Calculated properties

Crystal, Space group, Functional, Result
Ga4SiGe3P4, Cm, hybrid DFT (HSE06), calculated lowest direct band-gap energy E_dir 1.601 eV; reciprocal of the direction-averaged inverse hole effective mass 0.201 m_e
MgZnTe2, "I-42d, no. 122", HISS, calculated lowest direct band-gap energy E_dir 3.143 eV